DFT results

At the Boltzmann equation in r²SCAN+rVV10 level, BiIn2As [I-42d] (remark: without scattering by electrons) shows a max/min LTC anisotropy at room temperature (DFT-r2SCAN + BTE) of 1.01, a lattice thermal conductivity along the least conductive direction at room temperature (BTE, r2SCAN) of 4.61 W/m-K and an average κ_lat (r2SCAN+vdW, 300 K) of 4.63 W/m-K. At the DFT (PBEsol) level, Si2TeSe [Pm] shows an incompressibility of 46 GPa.